First-principles data

Mg4TeSe3 [R3m, No. 160] | r2SCAN+rVV10 | shear modulus: 16 GPa | Young's modulus (Y): 43 GPa
Nb5Ga3 [I4/mcm], (101) surface | DFT-PBEsol | specific surface energy: 2.4 J m-2
Li2BeSiO4 (lithium beryllium silicate) [Pc, No. 7] | hybrid DFT (HSE06) | calculated direct gap Eg^dir: 8.32 eV | D_calc: 2.72 g/cm3 | ΔE vs. competing phases: -34 meV atom⁻¹ [experiment: density 2.69 g/cm³ (liberite)]
AgCuAl2Te4 [I-4, No. 82] | a thermal average over PBEsol's bands (fitted to HSE06's, with spin-orbit coupling) | n-type conductivity effective mass from HSE06 bands: 0.158 m0
Pd4Ge [P-1, No. 2] | G0W0@r2SCAN | G0W0 electron lifetime at 2 eV: 8.7 fs | mean free path for inelastic scattering of 2 eV electrons at the G0W0 level: 6.5 nm | mean free path for inelastic scattering of 5 eV electrons at the G0W0 level: 1.6 nm | G0W0 hole lifetime at 2 eV: 3.2 fs | inelastic mean free path (IMFP) of 2 eV holes from G₀W₀: 0.5 nm
InSb4Te7 [P-3m1, No. 164] | DFT (r2SCAN) | root-mean-square Fermi speed ⟨v_F²⟩^(1/2): 3.14 10⁵ m/s | plasma energy along the a direction: 1.64 eV | plasma frequency along the b axis: 1.64 eV | unscreened plasma frequency along c: 1.46 eV | average in-plane plasma frequency (r2SCAN): 1.64 eV
Li2Cu3 (101) surface [P-1, No. 2] | DFT (r2SCAN) | work function: 2.9 eV
Zr3Ru [I-42m, No. 121], spin-orbit: if heavy | DFT (r2SCAN) | logarithmic average phonon frequency ω_log: 9.6 meV | clean-limit London penetration depth (r2SCAN, with any spin-orbit correction): 167 nm | clean-limit coherence length (r2SCAN, with any SOC correction): 8 nm | r2SCAN Fermi-surface spread of the superconducting gap Δk, including any spin-orbit correction: 17 % | λ⟨ω²⟩ (r2SCAN, with any SOC correction): 200 meV²